DFT results

Calculations on CoTaHf (space group Fmmm) with DFT (r2SCAN) yield a net moment of 0.00 μB/atom.
With hybrid DFT (HSE06), we obtain for LuCsO₂ (space group P6₃/mmc) a net moment of 0.00 μB/atom.
With DFT (r2SCAN), we obtain for WTiO₄ (space group C2/m) a net moment of 0.00 μB/atom.
With r2SCAN+rVV10, we obtain for MnMgTe₂ (space group P-4m2) a net moment of 0.00 μB/atom.
With DFT (r2SCAN), we obtain for ErKO₂ (space group R-3m) (remark: 4f moments left out) a net moment of 0.00 μB/atom.
Calculations on Sr2MnRuO6 (space group I4/m) with DFT (r2SCAN) (remark: the magnetic order is undecided) yield a net moment of 0.00 μB/atom.
With DFT (r2SCAN), we obtain for double perovskite WFeCa₂O₆ (remark: the magnetic order is undecided) a net moment of 0.40 μB/atom.
Calculations on CdNa₂O₂ (space group Pbcn) with DFT (PBEsol) yield a net moment of 0.00 μB/atom.
With DFT (r2SCAN), we obtain for CaLuRh3Si (space group R-3m) a net moment of 0.00 μB/atom.
Calculations on MoCs₄O₅ (space group I-4) with r2SCAN+rVV10 yield a net moment of 0.00 μB/atom.
Calculations on ScLuN₂ (space group R-3m) with DFT (r2SCAN) yield a net moment of 0.00 μB/atom.
Calculations on SnTl₂S₃ (space group P-1) with DFT (r2SCAN) yield a net moment of 0.00 μB/atom.
With r2SCAN+rVV10, we obtain for PbGeS₃ (space group P2₁/c) a net moment of 0.00 μB/atom.
With r2SCAN+U, we obtain for CoKIO₆ (space group P312) (remark: the magnetic order is undecided) a net moment of 0.11 μB/atom.
Calculations on PuSc₆O₁₂ (space group R-3) with DFT (r2SCAN) (remark: the magnetic order is undecided) yield a net moment of 0.11 μB/atom.
With DFT (r2SCAN), we obtain for Mn₇Cu₄O₁₆ (space group P2/m) a net moment of 0.78 μB/atom.
With DFT (PBE), we obtain for SnPd₂ (space group P-62m) a net moment of 0.00 μB/atom.
With r2SCAN+rVV10, we obtain for CdZnCl4 (space group Cmcm) a net moment of 0.00 μB/atom.
Calculations on RuFeMn₂O₆ (space group R3) with r2SCAN+U yield a net moment of 0.20 μB/atom.
With hybrid DFT (HSE06), we obtain for Na2H2F3(HF2) (space group P2) a net moment of 0.00 μB/atom.
Calculations on CoLa₂O₃F₃ (space group C2/c) with DFT (r2SCAN) yield a net moment of 0.00 μB/atom.
Calculations on BaCa(CO3)2 (space group P63/m) with DFT (r2SCAN) yield a net moment of 0.00 μB/atom.
Calculations on LiNbO3-type ZnGeO3 (space group R3c) with hybrid DFT (HSE06) yield a net moment of 0.00 μB/atom.
With DFT (r2SCAN), we obtain for FeSi2 (space group P4/mmm) (remark: the magnetic order is undecided) a net moment of 0.05 μB/atom.